crystal & symmetry & theory & bulk modulus [GPa] & experimental value \\
\hline
zirconium molybdenum oxide ZrMo2O8 & P-3m1, trigonal & r2SCAN & 29 & ZrMo2O8 (α, P-31c): bulk modulus = 17 GPa \\
zinc beryllium telluride ZnBe2Te3 & Cc, monoclinic & r2SCAN & 56 & - \\